Within PET-MAD-S 1.6 (machine-learned potential), TaRh3 [R-3m] is found to have a formation energy from the elements of -0.65 eV atom⁻¹. HfTiVS4Te2 [Cm] was studied in MS-PBEl (remark: doubtful: it includes the strain energy of another functional's geometry), where its formation energy from the elements equals -1.02 eV atom⁻¹. Within HSE06, ordered In0.75Al0.25P [R-3m] (remark: doubtful: it includes the strain energy of another functional's geometry) is found to have a formation energy from the elements of -0.09 eV atom⁻¹. MnFe2Ge [F-43m] was studied in r2SCAN (remark: doubtful), where its formation energy from the elements equals -0.05 eV atom⁻¹. VSiGe [P3_212] was studied in r2SCAN, where its formation energy from the elements equals -0.26 eV atom⁻¹. Within r2SCAN, NiAgAl2 [P4/mmm] is found to have a formation energy from the elements of -0.35 eV atom⁻¹. CaZnIn2N2 [Imma] was studied in GAM, where its formation energy from the elements equals 0.29 eV atom⁻¹. Within r2SCAN+SOC, Sc3Rh2Pt [P4/mmm] (remark: doubtful: it includes the strain energy of another functional's geometry) is found to have a formation energy from the elements of -1.16 eV atom⁻¹. Within PET-OMat-S (machine-learned potential), Pb5SnS6 [P2/m] is found to have a formation energy from the elements of -0.53 eV atom⁻¹. InGa2Se3 [C2/m] was studied in r2SCAN+rVV10 (remark: doubtful: it includes the strain energy of another functional's geometry), where its formation energy from the elements equals -0.62 eV atom⁻¹. Within PET-OMat-S (machine-learned potential), LaY5P2As4 [C2/m] is found to have a formation energy from the elements of -1.57 eV atom⁻¹. MgVI4 [P2/m] was studied in rVV10, where its formation energy from the elements equals -1.10 eV atom⁻¹. Within rev-vdW-DF2, YBiSe [P4/nmm] (remark: doubtful: it includes the strain energy of another functional's geometry) is found to have a formation energy from the elements of -1.25 eV atom⁻¹. ordered Hg0.4Zn0.6Se0.6Te0.4 [R3m] was studied in r2SCAN, where its formation energy from the elements equals -0.47 eV atom⁻¹. La3Pt2NiSn3 [P-62m] was studied in PET-OMat-S (machine-learned potential), where its formation energy from the elements equals -0.96 eV atom⁻¹. Within r2SCAN+D3(BJ), Zr4AlN2 [Cmcm] is found to have a formation energy from the elements of -1.34 eV atom⁻¹. ordered HfS1.75Se0.25 [Cm] was studied in r2SCAN+rVV10, where its formation energy from the elements equals -1.84 eV atom⁻¹. Within PET-OMat-S (machine-learned potential), ordered Ta5Ge2.5Si0.5 [I422] is found to have a formation energy from the elements of -0.38 eV atom⁻¹. Within HSE06, ordered Ba4AuPTe0.5Se0.5S [Pm] is found to have a formation energy from the elements of -1.55 eV atom⁻¹. Zn5CdS2SeTe3 [Cm] was studied in HSE06, where its formation energy from the elements equals -0.71 eV atom⁻¹. Within PBEsol, LaPt4CuGa2 [R-3m] is found to have a formation energy from the elements of -0.70 eV atom⁻¹. Ca3IrSn3 [C2/m] was studied in PBEsol, where its formation energy from the elements equals -0.66 eV atom⁻¹. A sheet of Ga2SeS [R3m] (1 layer) was studied in PET-OMAD-S (machine-learned potential) (remark: doubtful: it includes the strain energy of another functional's geometry), where its formation energy from the elements equals -0.59 eV atom⁻¹. Mg8Rh2Au [C2/m] was studied in r2SCAN+SOC (remark: doubtful: it includes the strain energy of another functional's geometry), where its formation energy from the elements equals -0.38 eV atom⁻¹.